{"compound": "hcp Ag", "space_group": "P63/mmc", "system": "(10-11) surface, 4.4 Å film", "observed": "Ag (Fm-3m): mean surface energy 1.14 J/m² (crystal-vapor)", "method": "SCC-DFTB (tight binding)", "γ_surf [J m-2]": 1.12}
{"compound": "Ca2Pd6As3", "space_group": "P-62m", "system": "(10-10) surface, 6.3 Å film", "method": "HSEsol", "remark": "doubtful: it includes the strain energy of another functional's geometry", "γ_surf [J m-2]": 1.07}
{"compound": "Ta₂NbGe₂", "space_group": "P4/mbm, #127", "system": "(100) face, 6.8 Å film", "method": "SevenNet-0 (machine-learned potential)", "γ_surf [J m-2]": 2.20}
{"compound": "TaWSi4", "space_group": "P4/mmm", "system": "(101) surface, 12.0 Å film", "method": "r²SCAN+SOC", "γ_surf [J m-2]": 2.24}
{"compound": "NiBiSe", "space_group": "P213", "system": "(001) surface, 6.1 Å film", "method": "LDA", "remark": "doubtful: it includes the strain energy of another functional's geometry", "γ_surf [J m-2]": 0.70}
{"compound": "InGaAsSb", "space_group": "P2221", "system": "(110) surface, 17.3 Å film", "method": "optPBE-vdW", "remark": "doubtful: it includes the strain energy of another functional's geometry", "γ_surf [J m-2]": 0.48}
{"compound": "RhPtCu₂", "space_group": "R3m, #160", "system": "(11-20) face, 8.0 Å film", "method": "SOGGA", "remark": "doubtful: it includes the strain energy of another functional's geometry", "γ_surf [J m-2]": 2.38}
{"compound": "Bi2Te2Se", "space_group": "P21/m", "system": "(100) surface, 12.3 Å film", "method": "PET-MAD-S 1.6 (machine-learned potential)", "γ_surf [J m-2]": 0.13}
{"compound": "TaRh₄Al₅", "space_group": "P4/mmm, #123", "system": "(110) face, 8.3 Å film", "method": "PBEsol", "γ_surf [J m-2]": 2.13}
{"compound": "SmAuBi₂", "space_group": "P4/nmm, #129", "system": "(100) face, 4.6 Å film", "method": "PBEsol", "γ_surf [J m-2]": 0.55}
{"compound": "NiPt", "space_group": "P3m1", "system": "(11-20) surface, 5.3 Å film", "method": "MEAM (force field)", "γ_surf [J m-2]": 2.05}
{"compound": "cotunnite-type manganous fluoride", "system": "(010) face, 10.5 Å film", "method": "LDA", "remark": "not the ground state; doubtful: it includes the strain energy of another functional's geometry", "γ_surf [J m-2]": 0.71}
{"compound": "KZn₄P₃", "space_group": "R-3m, #166", "system": "(11-20) face, 4.0 Å film", "method": "LDA", "remark": "doubtful: it includes the strain energy of another functional's geometry", "γ_surf [J m-2]": 0.57}
{"compound": "Y2NiF8", "space_group": "C2/m", "system": "(110) surface, 16.5 Å film", "method": "PBEsol", "γ_surf [J m-2]": 1.02}
{"compound": "Nb₂IrPd", "space_group": "P4/mmm, #123", "system": "(110) face, 6.0 Å film", "method": "r²SCAN+rVV10", "γ_surf [J m-2]": 2.71}
{"compound": "Co2PdNi", "space_group": "P-6m2", "system": "(11-20) surface, 7.7 Å film", "method": "vdW-DF2", "remark": "doubtful: it includes the strain energy of another functional's geometry", "γ_surf [J m-2]": 1.36}
{"compound": "Zr4TaC4", "space_group": "I4/m", "system": "(100) surface, 10.9 Å film", "method": "HSE06", "remark": "doubtful: it includes the strain energy of another functional's geometry", "γ_surf [J m-2]": 2.42}
{"compound": "Ta₂Pd₃", "space_group": "I4/mmm, #139", "system": "(110) face, 6.0 Å film", "method": "r²SCAN+SOC", "remark": "doubtful: it includes the strain energy of another functional's geometry", "γ_surf [J m-2]": 2.26}
{"compound": "Ca₆ZnGa", "space_group": "I4/mmm, #139", "system": "(100) face, 13.1 Å film", "method": "MACE-MPA-0 (machine-learned potential)", "γ_surf [J m-2]": 0.51}
{"compound": "TiWCu", "space_group": "P4/nmm, #129", "system": "(100) face, 4.7 Å film", "method": "r2SCAN", "γ_surf [J m-2]": 2.88}
{"compound": "PdSeI2", "space_group": "P-1", "system": "(100) surface, 12.3 Å film", "method": "LDA", "remark": "doubtful: it includes the strain energy of another functional's geometry", "γ_surf [J m-2]": 0.46}
{"compound": "Co₃NiAl₃", "space_group": "R3m, #160", "system": "(11-20) face, 6.6 Å film", "method": "r2SCAN", "remark": "doubtful", "γ_surf [J m-2]": 1.62}
{"compound": "Mg₃ZnIn", "space_group": "C2/m, #12", "system": "(001) face, 9.3 Å film", "method": "PBEsol", "γ_surf [J m-2]": 0.65}
{"compound": "La₂WMoC₃", "space_group": "Cm, #8", "system": "(010) face, 5.1 Å film", "method": "PBEsol", "γ_surf [J m-2]": 1.78}
{"compound": "pentamagnesium digallide (Mg₅Ga₂)", "space_group": "C2/c, #15", "system": "(001) face, 6.8 Å film", "method": "MACE-MPA-0 (machine-learned potential)", "γ_surf [J m-2]": 0.68}
{"compound": "InBiO₂", "space_group": "P6₃/mmc, #194", "system": "(10-10) face, 8.7 Å film", "method": "PET-OMat-S (machine-learned potential)", "γ_surf [J m-2]": 0.52}
{"compound": "Fe₅PtPdNi₃", "space_group": "Amm2, #38", "system": "(010) face, 7.2 Å film", "method": "PET-OMat-S (machine-learned potential)", "γ_surf [J m-2]": 2.26}
{"compound": "InAl₄Sb₅", "space_group": "I-4, #82", "system": "(100) face, 19.7 Å film", "method": "PBEsol", "γ_surf [J m-2]": 0.85}
{"compound": "Pt₂Te", "space_group": "P6₃/mmc, #194", "system": "(10-11) face, 12.6 Å film", "method": "PBEsol", "γ_surf [J m-2]": 1.22}
{"compound": "HgBiAs", "space_group": "P3m1, #156", "system": "(11-20) face, 8.2 Å film", "method": "r2SCAN", "γ_surf [J m-2]": 0.23}
{"compound": "NbPtGe", "space_group": "P21/m", "system": "(010) surface, 5.8 Å film", "method": "HSE06", "remark": "doubtful: it includes the strain energy of another functional's geometry", "γ_surf [J m-2]": 2.10}
{"compound": "Pt₇Ag₅", "space_group": "P2/m, #10", "system": "(100) face, 5.9 Å film", "method": "BLYP", "remark": "doubtful: it includes the strain energy of another functional's geometry", "γ_surf [J m-2]": 1.05}